* wurtzite GaN (P6₃mc, no. 186), germanium incorporated on the gallium sublattice neighboring a nitrogen-site vacancy (GeGa–VN), charge +1, spin 1/2, about C3v symmetry, nucleus: Ga with 4 N at 1.94 to 1.97 Å, 3.23 Å from the atom with the most spin, mean of 3 alike: DD-PBE0 on HSE06 geometries (remark: the isotropic part lacks core polarization) ⁶⁹Ga isotropic hyperfine coupling 35.4 MHz, axial hyperfine coupling constant b of ⁶⁹Ga (with A∥ = a + 2b) 3.77 MHz
* an O vacancy in amorphous SnO2, Fermi level at the conduction band minimum, against ½O2: HSE06 (relaxed in HSE06) (remark: a learned potential made the glass; not checked against measurements; some of its traps are shallow in r2SCAN, and may ionise in a larger cell; at some sites another trap is over 1 eV lower) formation energy spread (1σ) over sites at charge 0 0.97 eV
* rutile TiO₂ (P4₂/mnm, no. 136), iridium incorporated on the titanium sublattice (IrTi), charge +1, spin 1, about D2h symmetry, nucleus: O with 3 Ti at 1.88 to 1.99 Å, 5.39 Å from the atom with the most spin, mean of 4 alike: HSE06 ¹⁷O isotropic hyperfine coupling constant -0.26 MHz, anisotropic ¹⁷O hyperfine coupling constant b (A∥ = a + 2b) -0.35 MHz, spin-up minus spin-down electron count in the atom's Voronoi cell 0.004 electrons, p-orbital spin population in the atom's PAW sphere 0.004 electrons
* diamond-cubic Ge, interstitial cobalt (Coᵢ), RTA at 300 K, q = +1, S = 2/2, n_def = 1×10²⁰ cm⁻³, without phonon–carrier scattering: r²SCAN + T-matrix and Boltzmann transport (remark: this method missed its lab check on dopants that give free carriers; leaves out scattering by the defect's spin or reorientation) vibrational frequency below which modes carry 50% of the phonon heat flux 1.3 THz, phonon mean free path ℓ at which the normalised accumulated κ is 50% 550 nm
* clean monoclinic ZrO₂(1̄11) surface, C atom (bonded to 3 H and C; 2.1 Å above the adsorbate-free surface's top heavy atom; one of 2 alike) of intact adsorbed GaEt3, adsorption density 0.75 nm⁻²: PBEsol ΔSCF on r²SCAN+rVV10 geometries (remark: its lab check passed, but had no case like this) C 1s core-level binding energy (CLBE, from the surface's pre-adsorption vacuum level, aligned to one measured peak) 289.17 eV
* amorphous Ga-Zn mixed oxide with a molar Ga-to-Zn ratio of 2:1, O atom (bonded to 3 Ga; to 2 Ga and 1 Zn without the defect; 2.11 Å from the defect) at an O vacancy (charge +2; the missing O was bonded to 3 Ga; nearest metals Ga at 1.9 Å, Ga at 1.9 Å, Ga at 2.1 Å, Ga at 3.2 Å and Zn at 3.5 Å): HSE06 on r²SCAN geometries (remark: such values missed their lab check; a learned potential made the glass; includes a lasting rearrangement of the glass) nuclear quadrupole coupling constant C_Q of ¹⁷O 4.64 MHz
* aqueous cleavage of the Ge-Si bond of Ge(OH)2-Si on an edge of a ten-atom cage cut from silicon and capped with H, as on a (100) face, with Si elsewhere (a cluster model of SiGe) by F⁻, 3 additional explicit H₂O, etchant at 1 mol L⁻¹, associative reaction path: LC-ωPBE-D3(BJ)/SMD//B3LYP-D4 (remark: this method missed its lab check; ωB97M-V's barriers for Ge and SiGe are far above those from measured etch rates) free energy of activation ΔG_act (25 °C, max. rise from reactants or any prior minimum) 136.7 kJ/mol, log10(k_Eyring/s⁻¹) per bond at 25 °C with 1 mol/L etchant -11.2
* ligand redistribution Sn(CH₃)₄(g) + Zn(C₂H₅)₂(g) → Sn(C₂H₅)(CH₃)₃(g) + Zn(C₂H₅)(CH₃)(g): ωB97M-V//ωB97X-D3(BJ) (remark: not checked against measurements) enthalpy of activation at 298 K (singlet pathway, from separated reactants) 127.8 kJ/mol
* bilayer of α-In2Se3-type Ga2Te3 (fourfold side down) on α-In2Se3-type Ga2Te3 (fourfold side up) in AcBbA AcCbA stacking, stacking written from the bottom layer up, anion sites capitalized: HSE06-D3(BJ) on r²SCAN+rVV10 geometries (remark: not checked against measurements; a layer's own planes slip at some shifts, so it may keep its form only by symmetry; sensitive to the layer spacing, which this method didn't relax) energy relative to AcBbA BaAcB stacking 150.70 meV per unit cell
* a single Pd adatom at a B step (with a triangular microfacet) of Zn(0001): RPBE (remark: the same calculation in r2SCAN+rVV10 missed its lab check on barriers; a lower route may have been missed; a lower site may have been missed; the adatom is metastable, as it's lower once it enters or rearranges the surface) energy barrier for adatom hops across the upper terrace 0.282 eV, energy barrier for an adatom at the upper step edge to hop down to the lower terrace 0.736 eV, ES barrier for descent by hopping, E_saddle(step) − E_saddle(terrace) 0.454 eV, step-descent barrier by exchange, from the upper step edge 0.401 eV, Ehrlich–Schwöbel barrier via atomic exchange (saddle-point energy at the step minus that on the terrace) 0.119 eV
* transition state for the gas-phase abstraction reaction IrH(PF₃)₄ + NH₂ → Ir(PF₃)₄ + NH₃, via the spin-doublet route: ωB97X-D3(BJ) length of the Ir-H bond being cleaved 1.67 angstrom, MBO(Ir–H) for the breaking bond 0.61, N-H distance (forming bond) 1.71 angstrom, MBO(N···H) for the bond being formed 0.13
* MFM capacitor at V = 0 (film: Pca21 Hf₀.₅Zr₀.₅O₂ (001), both electrodes: RuO₂ (100) with O termination), 8 cation planes thick, ordered alloy, rutile RuO2 strained to fit the film, abrupt single-domain model, polarization counted from cubic fluorite, with 1/2 O removed and 1/2 N added for each outermost cation at its top interface, polarized away from the top interface, planes counted from the interface that the polarization points away from: r²SCAN+rVV10 (remark: not checked against measurements; an electrode reconstructed) Bader charge averaged over the cations in cation plane 1 2.63 e, Bader charge averaged over the cations in cation plane 2 2.67 e, Bader charge averaged over the cations in cation plane 3 2.67 e, Bader charge averaged over the cations in cation plane 4 2.67 e, Bader charge averaged over the cations in cation plane 5 2.67 e, Bader charge averaged over the cations in cation plane 6 2.67 e
* ScAl (Pm3̄m, no. 221), lanthanum diffusion by exchange with a vacancy, starting from an La_Al–V_Al pair, whose minimum-energy arrangement puts La on the Sc sublattice: PBEsol on r²SCAN geometries (remark: the same calculation in r2SCAN missed its lab check; the whole cell distorts, so it may depend on the cell's size; may not be converged with the cell's size; an upper bound) activation energy of diffusion at a fixed vacancy concentration 2.01 eV
* Si₂Cl₆ on the bare AlN(101̄0) surface, intact molecule, surface coverage 1.08 nm^-2: r²SCAN+rVV10 (remark: not checked against measurements; at best metastable, as a reacted form is lower in r2SCAN+rVV10) E_ads (negative for stable adsorption) -1.13 eV
* bare β-Si3N4(10-10), C atom (in C6H6N; bonded to H and 2 C; one of 4 alike) of reacted aniline (split into C6H6N (on Si) and H (on N)), coverage 0.76 per nm²: PBEsol ΔSCF on r²SCAN+rVV10 geometries (remark: its lab check passed, but had no case like this; other products may be lower; less sure, as electrons probably drifted into a level that the hole pulls down) C 1s core-level binding energy (CLBE, from the surface's pre-adsorption vacuum level, aligned to one measured peak) 290.97 eV
* gas-phase dissociation P(NHMe)3⁺ → P(NHMe)2⁺ + NHMe: ωB97M-V//ωB97X-D3(BJ) (remark: not checked against measurements) energy of dissociation at 0 K 1.64 eV
* Se-doped 3C-SiC (F-43m) with 3.12% of the Si sites substituted (1.5×10²¹ cm⁻³), ordered neutral dopants, r2SCAN lattice parameters of the pristine host, site symmetry -43m, spin-orbit coupling neglected: HSE06 on r²SCAN geometries (remark: not checked against measurements; another form is close in energy, and other methods may prefer it) number of conduction-band electrons per donor 2
* elementary step Al(CH₃CH(CH₂)CH₃)Cl* → CH₃CH(CH₂)CH₃* + AlCl* over RuAl(110) (Al/Ru-terminated): optB88-vdW//rev-vdW-DF2 (remark: the same calculation in rev-vdW-DF2 missed its lab check) transition-state energy relative to the adsorbed reactant 0.36 eV
* elementary step CF₃CO* → CCF₃* + O* on O-covered Ir(111) with 5.8 preadsorbed O atoms per nm², lateral cell area: 1.03 nm²: RPBE//rev-vdW-DF2 (remark: not checked against measurements) reaction energy for separately adsorbed reactants and products 0.47 eV
* gas-phase dissociation V(SMe)4⁻ → V(SMe)3 + SMe⁻: ωB97M-V//ωB97X-D3(BJ) (remark: not checked against measurements; far from the other functionals) energy of dissociation at 0 K 3.13 eV
* P42/nmc tetragonal ZrO₂:C (3.12% of anion sites) with charge-compensating V_O (3.12% of O sites), Zr₃₂C₂O₆₀ cell at its equilibrium lattice parameters: r²SCAN+rVV10 (remark: not checked against measurements) shortest cell edge in the pseudocubic setting 5.095 angstrom, b_pc (a_pc ≤ b_pc ≤ c_pc) 5.102 angstrom, maximum pseudocubic lattice parameter 5.157 angstrom
* reaction HfCp2(NH)Cl2* → HfCp2Cl2* + NH* on Hf/N-terminated HfN(100): harmonic transition-state theory on optB88-vdW//rev-vdW-DF2 (remark: the same calculation in rev-vdW-DF2 missed its lab check on barriers; only an estimate, as no saddle converged) log10 of the forward rate constant in s⁻¹ at 200 °C -15.9, log10 of the forward rate constant in s⁻¹ at 300 °C -10.8, log10 of the forward rate constant in s⁻¹ at 400 °C -7.1, log10 of the reverse rate coefficient in s⁻¹ per surface site at 300 °C, for unit coverages of the reacting species 0.6
* MeCp adsorbed on Si-terminated HfSi(210) (axes b < c < a): rev-vdW-DF2 (remark: this method missed its lab check) formation energy relative to CH₄(g) and H₂(g) 4.84 eV
* amorphous Ga2O3, O atom (bonded to 3 Ga at 1.82 to 1.94 Å), defect-free, quenched sample 5: HSE06 on r²SCAN geometries (remark: such values missed their lab check; a learned potential made the glass) nuclear quadrupole coupling constant C_Q of ¹⁷O 5.75 MHz